First-principles data

amorphous HfO2 surface with an OH density of 6.7 nm⁻², reaction OH* + FC6H4NH2 → C6H5FN* + H2O, supercell area of 1.19 nm² / optB88-vdW//r2SCAN+rVV10 (remark: not checked against measurements; one patch of a glass that a learned potential made) / ΔE, separated reactants → adsorbed products -0.40 eV / ΔE_r for non-interacting reactants going to non-interacting products 0.52 eV / overall reaction energy, separated reactants to separated products (annealed surface) 0.24 eV / by-product desorption energy 0.92 eV
a-InGaZnO4 at a low density of 5.53 g/cm³, O atom (bonded to 1 Ga and 3 Zn; 2.80 Å from the defect) at an O vacancy holding one H (charge -1; as H on metal; the missing O was bonded to 1 In, 1 Ga and 1 Zn; nearest metals Ga at 1.8 Å, Zn at 1.9 Å, In at 2.6 Å, Ga at 2.8 Å and Ga at 3.4 Å) / LAK on r2SCAN geometries (remark: such values missed their lab check; a learned potential made the glass; metals trap two of the electrons, and in HSE06 such forms are almost never as stable as charge +1) / ¹⁷O quadrupole coupling constant (C_Q) -2.06 MHz
cubic diamond (carbon), Bi_{C} / hybrid DFT (HSE06) (remark: not converged with the cell's size; this method missed its lab check on levels) / E_ZPL (hole capture, initial charge 0) 4.57 eV / relaxation energy for hole capture in charge state 0 0.30 eV / ⟨ħω⟩ (h⁺ capture, initial q = 0) 131 meV / HR factor S, lower limit (h⁺ capture, charge state 0) 2.3 / classical barrier ΔE_b for non-radiative hole capture in the 0 charge state 15.10 eV / free-to-bound emission peak (radiative hole capture, initial q = 0) 4.27 eV
hydroxylated α-cristobalite SiO2(101) (4.9 OH/nm², single silanols), etch step (*CH2)SiF2(CH3) + HF(g) → *CH3 + SiF3(CH3)(g) (HF breaking the last Si-C back bond), in-plane cell area of 1.63 nm² / HSE06-D3(BJ)//r2SCAN+rVV10 with a CCSD(T) cluster correction (remark: r2SCAN+rVV10 missed its lab check on barriers) / reaction barrier measured from the adsorbed initial state 2.15 eV / TS energy relative to isolated reactants 1.56 eV / energy barrier for the back reaction from the adsorbed product complex 3.07 eV
diamond cubic silicon (space group Fd-3m, no. 227), Sn_{Si}–N_{Si} pair, charge 0, spin 1/2, about C3v symmetry, nucleus: Si with 3 Si at 2.33 to 2.34 Å and 1 Sn at 2.54 Å, 2.54 Å from the atom with the most spin, mean of 3 alike / hybrid DFT (HSE06) (remark: the isotropic part lacks core polarization) / ²⁹Si HFC A_xx (principal value of smallest magnitude) 0.43 MHz / intermediate-magnitude principal value of the ²⁹Si hyperfine tensor -0.62 MHz / ²⁹Si HF tensor principal value A_ii (largest in magnitude) -9.29 MHz
the reaction cyclo[C(CH2CH3)CH2CH2CH2CH2CH]* → cyclo[C(CH2CH3)CH2CH2CH2CHCH]* + H* on Ru(10-11) / harmonic transition-state theory on optB88-vdW//rev-vdW-DF2 (remark: the same calculation in rev-vdW-DF2 missed its lab check on barriers) / log₁₀ of the forward rate constant k_f (s⁻¹) at 200 °C 12.6 / log₁₀ of the forward rate constant k_f (s⁻¹) at 300 °C 12.6 / log₁₀ of the forward rate constant k_f (s⁻¹) at 400 °C 12.7 / log10 of the reverse rate constant in s⁻¹ at 300 °C, per site at unit coverages 6.6 / log10 of the reactive uptake coefficient per gas-surface collision at T = 300 °C 0.0
NiScSn (space group Pnma, no. 62), r2SCAN-relaxed structure, b < a < c / LAK / product of bulk resistivity and electron mean free path for current along a, with constant mean free path 17.7 ×10⁻¹⁶ Ω m² / b-axis ρ₀λ figure of merit in the constant-mean-free-path approximation 13.3 ×10⁻¹⁶ Ω m² / ρλ along the c axis at constant λ 27.6 ×10⁻¹⁶ Ω m² / constant-mean-free-path ρλ (harmonic mean over the three principal axes) 17.9 ×10⁻¹⁶ Ω m²
the reaction Ti(CH3)(Cp)* → Ti(Cp)* + CH3* on Si-terminated TiSi(210) (axes b < c < a) / harmonic transition-state theory on rev-vdW-DF2 (remark: this method missed its lab check on barriers) / log₁₀ of the forward rate constant k_f (s⁻¹) at 200 °C 0.7 / log₁₀ of the forward rate constant k_f (s⁻¹) at 300 °C 3.0 / log₁₀ of the forward rate constant k_f (s⁻¹) at 400 °C 4.6 / log10 of the reverse rate constant in s⁻¹ at 300 °C, per site at unit coverages 8.8
bare NiAl (110) substrate, surface Ni atom (bonded to 6 Al and 4 Ni, and to C of the adsorbate; 0.1 Å below the adsorbate-free surface's top heavy atom) beside reacted acetic acid (split into C2H3O (on Al and Ni) and OH (on Al and Ni)), coverage 1.08 × 10¹⁴ cm⁻² / r2SCAN on r2SCAN+rVV10 geometries (remark: other products may be lower) / ground-state QTAIM charge of Ni -1.36 e / Bader charge of Ni with the core hole (hole charge included) -0.71 e
β-silicon nitride (space group P63/m, no. 176), Y_{Si} / r2SCAN with HSE06 band edges (remark: a further charge may be stable; this method missed its lab check) / highest thermodynamically stable charge state 0.00 e / minimum stable charge state -1 e
TiN(001)/monoclinic ZrO2(010)/TiN(001) capacitor with excess oxygen (5.5 atoms/nm²), O atom (bonded to 4 Zr at 2.13 to 2.34 Å; 4.5 Å into the monoclinic ZrO2(010) from the electrode's outer plane) in a stack / LAK ΔSCF on r2SCAN geometries (remark: atoms' shifts narrowly missed their lab check; one small model of the interface; the oxide's binding energies are probably too high) / O 1s binding energy relative to the Fermi level, calibrated to one measured line 530.78 eV
SrTl (space group Pm-3m), r2SCAN structure / LAK + Boltzmann transport with a constant mean free path (remark: the same calculation in r2SCAN missed its lab check) / normal Hall coefficient at 295 K (low field, negative for n-type conduction) 0.664 ×10⁻¹⁰ m³/C
attack of aqueous F⁻, accompanied by NH4⁺, that breaks the Si–Si bond of the Si cluster model SiH2(SiH3)-SiH3, associative route in 1 M pre-associated etchant with 3 extra explicit solvent waters / ωB97M-V/SMD//B3LYP-D4 (remark: this method missed its lab check) / Gibbs energy of activation at 25 °C taken as the largest increase from the reactants or any preceding minimum 108.1 kJ/mol / log10 k (Eyring, per bond, k in s⁻¹, 25 °C, 1 M preassociated etchant) -6.1
CdGeLi2 (space group Fm-3m, no. 225), r2SCAN lattice parameters and atomic positions / DFT (r2SCAN) (remark: the lattice has imaginary phonons at 295 K in one or more functionals) / mean Fermi velocity v_F 9.99 ×10⁵ m/s
W (space group Im-3m), interstitial H, most stable site, H next to 4 W / DFT (r2SCAN) / minimum H-W distance 1.84 angstrom / H offset from the nearest ideal W position 1.77 angstrom
W(CO)6 adsorbed on bare C54-TiSi2(001), coverage 0.64 per nm², intact / rev-vdW-DF2 (remark: the thin slab distorts; the surface is metastable, as it has a lower form; at best metastable, as a reacted form is lower in r2SCAN+rVV10) / min. d(O–Ti), adsorbate O to surface Ti 1.90 angstrom
wurtzite Al0.67Sc0.33N(0001) film sandwiched between two Pt(111) electrodes under short-circuit boundary conditions, 8 cation planes thick, ordered alloy with zigzag chains of the rarer cation, fcc Pt strained to fit the film, abrupt single-domain model, with Si in place of all the outermost cations at its top interface, at the bottom electrode / LDA on r2SCAN+rVV10 geometries (remark: the same calculation in r2SCAN+rVV10 missed its lab check; an electrode reconstructed; includes any change in the interface's bonding) / change in electron barrier height on polarisation reversal (pointing away from the electrode minus towards it) -0.36 eV
isolated neutral Ni–Br atom pair, different orbitals for different spins, lowest state found / scalar-relativistic r2SCAN / spin-squared expectation value ⟨S²⟩ at 2 Å 0.80
silicon–bromine bond hydrolysis in SiH3-Br by liquid water, associative route in pure H₂O, 3 explicit waters in addition to the reactants / PBE0-D3(BJ)/SMD//B3LYP-D4 (remark: this method missed its lab check; the change with temperature is unreliable; rough, as its top isn't a saddle) / per-bond log10 TST rate (rate in s⁻¹) in water alone at T = 80 °C 9.1 / per-bond log10 TST rate (rate in s⁻¹) in water alone at T = 160 °C 8.8
Mo growth on Mo(110) by thermal ALD, half-cycle A: Mo(CH2CHCHCH2)3, half-cycle B: NH3, doses: 10 Pa for 2 s then 100 Pa for 10 s, with 5 s purges / a mean-field microkinetic model on optB88-vdW//rev-vdW-DF2 (worse than guessing on published processes) (remark: this model missed its lab check; the precursor already loosens a ligand as it lands; the model has no sink for the precursor's carbon, so any that stays limits growth; no growth of Mo, with solid C favoured; that may be false, as this functional puts deposition too far uphill) / net areal density of Mo atoms added per cycle at 200 °C 0.00 atoms/nm² / net areal density of Mo atoms added per cycle at 300 °C 0.00 atoms/nm² / net areal density of Mo atoms added per cycle at 400 °C 0.0065 atoms/nm²
scandium trialuminide (space group Pm-3m, no. 221), Zn_{Sc} / DFT (r2SCAN) (remark: not checked against measurements) / Zn impurity formation energy, referenced to bulk Zn and bulk Sc 2.92 eV
transition state of the gas-phase oxidative addition Ir(acac)(CO) + CH3CH2I → Ir(C2H5)(acac)I(CO), singlet path; acac: acetylacetonate / ωB97X-D3(BJ) / unsigned imaginary frequency ν_i 364 cm^-1 / q_Hirshfeld (first reactant fragment) -0.18 e
polar orthorhombic (Pca21) Hf0.5Zr0.5O2 with C on 6.25% of the cation sites, stress-free, one quasi-random Hf15Zr15C2O64 cell, uniform polarization reversal with oxygen crossing the cation planes, through Pbcm / HSE06 on r2SCAN+rVV10 geometries / theoretical energy gap (at the transition state) 5.21 eV
H2NCH2CH2NH2-assisted aqueous reaction Si(OH)3-NH2 + H2O (Si–N cleavage, silicon nitride cluster model), 3 added explicit waters, c(etchant) = 1 mol/L, along the associative path / LC-ωPBE-D3(BJ)/SMD//B3LYP-D4 (remark: this method missed its lab check) / Gibbs free energy of association of the separated reactants into the reactant complex at 25 °C 3.6 kJ/mol / ΔG_TS1 referenced to the separate reactants (Si–O bond making and H transfer, T = 25 °C) 41.5 kJ/mol / G(first intermediate, adduct) − G(separated reactants) at 25 °C 3.7 kJ/mol / relative free energy at 25 °C of the adduct formed as the second intermediate, with the sum of the isolated reactants set to zero -13.6 kJ/mol / ΔG(TS3, Si–N cleavage) vs. separated reactants at 25 °C 6.0 kJ/mol / product-complex free energy at 25 °C, referenced to the free reactants -39.2 kJ/mol
ScPtGa (space group Pnma), r2SCAN structure, axes b < a < c / LAK / product of bulk resistivity and electron mean free path for current along a, with constant mean free path 9.78 ×10⁻¹⁶ Ω m² / b-axis ρ₀λ figure of merit in the constant-mean-free-path approximation 13.7 ×10⁻¹⁶ Ω m² / ρλ along the c axis at constant λ 22.9 ×10⁻¹⁶ Ω m² / constant-mean-free-path ρλ (harmonic mean over the three principal axes) 13.7 ×10⁻¹⁶ Ω m²
reaction HfF(OH)3(g) + e⁻ → HfF(OH)2⁻(g) + OH(g) / ωB97M-V//ωB97X-D3(BJ) (remark: not checked against measurements) / thermochemical threshold E_th(0 K) 5.04 eV
Cu2O (space group Pn-3m), N on O's site, in its lowest form at each charge / DD-r2SCAN (remark: the supercell may bias an open shell's anisotropy; not checked against measurements) / biaxial strain coefficient of the defect formation energy ((001) plane, tensile positive), lowest value over all orientations, charge state 0 -26 meV/% / maximum dE_f/dε over defect orientations for biaxial tensile strain in the (001) plane, charge state 0 20 meV/% / rate of change of the formation energy with uniaxial-stress tensile strain along [110], q = 0, lowest value over orientations -7 meV/% / rate of change of the formation energy with uniaxial-stress tensile strain along [110], q = 0, highest value over orientations 7 meV/%
hexagonal gallium nitride, F_{i}–V_{Ga} pair, charge +1, spin 3/2, about C3v symmetry, nucleus: Ga with 4 N at 1.94 to 1.96 Å, 4.71 Å from the atom with the most spin, mean of 6 alike / hybrid DFT (HSE06) (remark: a state with opposed spins is lower; the ground state is unsure; the isotropic part lacks core polarization) / ⁶⁹Ga principal hyperfine coupling constant (smallest in magnitude) 1.14 MHz / intermediate-magnitude principal value of the ⁶⁹Ga hyperfine tensor 1.19 MHz / principal value of A(⁶⁹Ga) with the greatest magnitude 3.26 MHz